DFT results

Q: What does hybrid DFT (HSE06) give for SrBr2 in P42/mnm?
A: The density is 3.451 g/cc, the avg. NN distance rNN is 3.063 Å, the a-axis lattice constant is 7.126 Å, the lattice parameter c is 4.689 Å and the avg. NN distance at the Sr site (6 neighbors) is 3.065 Å.
Measurements on SrBr2 (P4/n) find a density of 4.22 g/cm³ (288 to 298 K).

Task: estimate the DFT (r2SCAN) result for BeZn3Se4 in P-4m2.
Answer: density 5.080 g/cc, avg. NN distance rNN 2.382 Å, a-axis lattice constant 3.906 Å, lattice parameter c 11.16 Å and avg. NN distance at the Se site (4 neighbors) 2.402 Å

Q: What does DFT (r2SCAN) give for Zn2Mg2SeTe3 in R3m?
A: The density is 4.541 g/cc, the avg. NN distance rNN is 2.622 Å, the a-axis lattice constant is 4.353 Å, the lattice parameter c is 42.86 Å and the avg. NN distance at the Zn site (4 neighbors) is 2.635 Å.

Task: estimate the DFT (r2SCAN) result for MgRh2In in Fm-3m.
Answer: density 9.175 g/cc, avg. NN distance rNN 2.727 Å, a-axis lattice constant 6.297 Å and avg. NN distance at the In site (8 neighbors) 2.727 Å

Q: What does DFT (r2SCAN) give for Sr3Ca3Pt3AgAu2 in C2?
A: The density is 7.806 g/cc, the avg. NN distance rNN is 2.959 Å, the a-axis lattice constant is 9.955 Å, the b-axis length is 11.15 Å, the lattice parameter c is 6.125 Å and the conventional unit cell angle β is 113.1 deg.

Q: What does DFT (r2SCAN) give for Y2InGe in Amm2?
A: The density is 5.960 g/cc, the avg. NN distance rNN is 2.912 Å, the a-axis lattice constant is 4.125 Å, the b-axis length is 4.441 Å, the lattice parameter c is 11.11 Å and the avg. NN distance at the Y site (7 neighbors) is 3.158 Å.

Task: estimate the DFT (r2SCAN) result for GaAlO3 in Cm.
Answer: density 3.645 g/cc, avg. NN distance rNN 1.783 Å, a-axis lattice constant 8.379 Å, b-axis length 5.408 Å, lattice parameter c 2.910 Å and conventional unit cell angle β 90.02 deg

Q: What does DFT (r2SCAN) give for HfCo2Ga in Fm-3m?
A: The density is 11.33 g/cc, the avg. NN distance rNN is 2.593 Å, the a-axis lattice constant is 5.987 Å and the avg. NN distance at the Hf site (8 neighbors) is 2.593 Å.
In experiments on it, a = 6.032 Å (L2_1).

Task: estimate the DFT (r2SCAN) result for HfGe in Cmcm.
Answer: density 11.51 g/cc, avg. NN distance rNN 2.660 Å, a-axis lattice constant 3.754 Å, b-axis length 10.03 Å, lattice parameter c 3.850 Å and avg. NN distance at the Hf site (7 neighbors) 2.804 Å

Q: What does hybrid DFT (HSE06) give for K3RbCl4F4 in Amm2?
A: The density is 2.462 g/cc, the avg. NN distance rNN is 2.392 Å, the a-axis lattice constant is 5.467 Å, the b-axis length is 5.466 Å, the lattice parameter c is 18.99 Å and the mean nearest-neighbour (NN) distance of rubidium for a coordination number of 5 is 2.770 Å.

Q: What does DFT (r2SCAN) give for TiTaAl in P63/mmc?
A: The density is 8.553 g/cc, the avg. NN distance rNN is 2.674 Å, the a-axis lattice constant is 4.584 Å, the lattice parameter c is 5.457 Å and the avg. NN distance at the Ta site (14 neighbors) is 2.942 Å.

Q: What does DFT (r2SCAN) give for LaHfAs in P4/nmm?
A: The density is 8.877 g/cc, the avg. NN distance rNN is 2.959 Å, the a-axis lattice constant is 4.204 Å, the lattice parameter c is 8.303 Å and the avg. NN distance at the Hf site (8 neighbors) is 2.923 Å.

Task: estimate the r²SCAN+rVV10 result for Ba3Bi2Se6 in R-3m.
Answer: density 6.050 g/cc, avg. NN distance rNN 3.107 Å, a-axis lattice constant 4.435 Å, lattice parameter c 63.02 Å and avg. NN distance at the Ba site (6 neighbors) 3.243 Å

Task: estimate the DFT (PBEsol) result for GdGa3O6 in C2/m.
Answer: density 6.152 g/cc, avg. NN distance rNN 1.904 Å, a-axis lattice constant 11.13 Å, b-axis length 3.364 Å, lattice parameter c 6.998 Å and conventional unit cell angle β 107.6 deg

Task: estimate the DFT (r2SCAN) result for NbIrSn in F-43m ((001) biaxial strain, ε = -1.6%).
Answer: density 11.41 g/cc, avg. NN distance rNN 2.673 Å, shortest Nb–neighbor distance in the first coordination shell 2.673 Å, maximum first-shell bond length around niobium 2.673 Å and out-of-plane strain normal to (001) 1.639 %

Q: What does DFT (r2SCAN) give for Ba2LaO3F in P4/nmm?
A: The density is 5.504 g/cc, the avg. NN distance rNN is 2.410 Å, the a-axis lattice constant is 4.559 Å, the lattice parameter c is 13.96 Å and the avg. NN distance at the La site (5 neighbors) is 2.330 Å.

Q: What does DFT (PBEsol) give for Nb3VO10 in P1?
A: The density is 2.707 g/cc, the avg. NN distance rNN is 1.751 Å, the a-axis lattice constant is 5.588 Å, the b-axis length is 5.590 Å, the lattice parameter c is 9.615 Å and the average V nearest-neighbor distance is 1.703 Å.

Q: What does DFT (PBEsol) give for Ge5SSe3Te in R3m?
A: The density is 5.689 g/cc, the avg. NN distance rNN is 2.676 Å, the a-axis lattice constant is 3.941 Å, the lattice parameter c is 49.46 Å and the avg. NN distance at the Ge site (6 neighbors) is 2.818 Å.

Task: estimate the DFT (PBEsol) result for SnZrI5Cl in P1.
Answer: density 4.873 g/cc, avg. NN distance rNN 2.754 Å, a-axis lattice constant 7.215 Å, b-axis length 7.271 Å, lattice parameter c 7.738 Å and average Cl nearest-neighbor distance 2.375 Å

Q: What does DFT (r2SCAN) give for LuCuGa in P63/mmc?
A: The density is 9.545 g/cc, the avg. NN distance rNN is 2.642 Å, the a-axis lattice constant is 4.272 Å, the lattice parameter c is 6.786 Å and the avg. NN distance at the Ga site (3 neighbors) is 2.466 Å.

Task: estimate the DFT (r2SCAN) result for CaGa2O4 in P21/m.
Answer: density 5.108 g/cc, avg. NN distance rNN 2.013 Å, a-axis lattice constant 5.739 Å, b-axis length 3.931 Å, lattice parameter c 7.161 Å and conventional unit cell angle β 101.5 deg

Task: estimate the DFT (r2SCAN) result for Ba2Pt3 in R-3m.
Answer: density 10.05 g/cc, avg. NN distance rNN 2.934 Å, a-axis lattice constant 4.432 Å, lattice parameter c 25.05 Å and average distance from the Pt site to the atoms in its nearest-neighbour shell 2.872 Å

Task: estimate the DFT (r2SCAN) result for HfPbSi2CGe3 in Cm.
Answer: density 6.675 g/cc, avg. NN distance rNN 2.242 Å, a-axis lattice constant 13.54 Å, b-axis length 3.944 Å, lattice parameter c 6.325 Å and conventional unit cell angle β 98.31 deg

Q: What does hybrid DFT (HSE06) give for Mg8SeSTe6 in Pm?
A: The density is 3.567 g/cc, the avg. NN distance rNN is 2.627 Å, the a-axis lattice constant is 7.233 Å, the b-axis length is 8.926 Å, the lattice parameter c is 7.723 Å and the conventional unit cell angle β is 90.01 deg.

Q: What does DFT (r2SCAN) give for GaAl3N2Sb2 in P3m1?
A: The density is 4.853 g/cc, the avg. NN distance rNN is 2.235 Å, the a-axis lattice constant is 3.122 Å and the avg. NN distance at the Sb site (4 neighbors) is 3.033 Å.

Q: What does DFT (PBEsol) give for Zn3CdSSe2Te in P1?
A: The density is 5.383 g/cc, the avg. NN distance rNN is 2.427 Å, the a-axis lattice constant is 5.789 Å, the b-axis length is 5.794 Å, the lattice parameter c is 7.039 Å and the mean nearest-neighbour (NN) distance of zinc for a coordination number of 4 is 2.466 Å.

Q: What does DFT (r2SCAN) give for Pd2Al3Sn in Pn-3m?
A: The density is 6.210 g/cc, the avg. NN distance rNN is 2.616 Å, the a-axis lattice constant is 6.042 Å, the mean nearest-neighbour (NN) distance of aluminum for a coordination number of 4 is 2.616 Å and the mean nearest-neighbour (NN) distance of tin for a coordination number of 4 is 2.616 Å.

Q: What does DFT (r2SCAN) give for YAl2CNO in R-3m?
A: The density is 4.186 g/cc, the avg. NN distance rNN is 1.993 Å, the a-axis lattice constant is 3.354 Å, the lattice parameter c is 45.17 Å and the avg. NN distance at the Y site (6 neighbors) is 2.380 Å.

Task: estimate the DFT (r2SCAN) result for CdZn3GeO6 in R3m.
Answer: density 6.096 g/cc, avg. NN distance rNN 1.970 Å, a-axis lattice constant 3.258 Å, lattice parameter c 42.43 Å and avg. NN distance at the Ge site (7 neighbors) 2.051 Å

Task: estimate the r²SCAN+D3(BJ) result for NbMo3Se8 in P-6m2.
Answer: density 6.722 g/cc, avg. NN distance rNN 2.543 Å, a-axis lattice constant 3.341 Å, lattice parameter c 25.88 Å and avg. NN distance at the Nb site (6 neighbors) 2.573 Å

Q: What does DFT (PBEsol) give for Hf3C2N in P-3m1?
A: The density is 13.24 g/cc, the avg. NN distance rNN is 2.270 Å, the a-axis lattice constant is 3.238 Å, the lattice parameter c is 7.925 Å and the avg. NN distance at the Hf site (6 neighbors) is 2.289 Å.

Task: estimate the DFT (r2SCAN) result for cubic diamond (C) ((110) biaxial strain, ε = -2.4%).
Answer: density 3.689 g/cc, avg. NN distance rNN 1.508 Å, shortest C–neighbor distance in the first coordination shell 1.508 Å, maximum first-shell bond length around carbon 1.532 Å and out-of-plane strain normal to (110) 0.354 %
Measurements on unstrained C (diamond, Fd-3m) find a density of 3.51 g/cm³ (type IIa).